Within ωB97M(2) with measured sublimation enthalpies, the reaction Ru(cod)(CO)3(g) + 2 H2(g) → Ru(s) + 4 C2H4(g) + 3 CO(g) (cod: 1,5-cyclooctadiene) (remark: the same calculation in ωB97M-V missed its lab check) is found to have a reaction enthalpy at 298 K of 3.16 eV.

a free-standing (10-10) film of 6 cation layers cut from wurtzite (P63mc) ZnO (2×1 cell, with 3 H2O taken up on each face per 34 Å² cell) was studied in r2SCAN+rVV10 (remark: not checked against measurements; some molecules are loosely bound and turn easily; sensitive to the arrangement of H; the k-mesh can miss a band edge), where its ionization energy averaged over both surfaces equals 6.17 eV, its electron affinity E_vac − EC (avg. of both sides) equals 4.62 eV and its theoretical band gap (counting any surface states) equals 1.55 eV.

Within HSE06 on r2SCAN geometries, an O atom (bonded to 1 In and 2 Zn; to 1 In and 3 Zn without the defect; 1.45 Å from the defect) at interstitial H (charge +1; as a hydroxyl; nearest metals Zn at 2.3 Å, Zn at 2.4 Å, In at 2.6 Å, In at 2.6 Å and In at 2.8 Å) in amorphous mixed oxide of indium, gallium and zinc in the atomic proportions 3:1:2 (remark: such values missed their lab check; a learned potential made the glass) is found to have an electric quadrupole coupling constant C_Q of the O-17 nucleus of 3.25 MHz.

The C_N defect in beta-trisilicon tetranitride (3-fold Si-coordinated N site, mean distance 1.73 Å, total magnetic moment 0 μB for q = +1 and 1 μB for q = 0) was studied in HSE06, where its (+/0) CTL above the VBM equals 1.13 eV and its (+/0) CTL below the CBM equals 4.64 eV.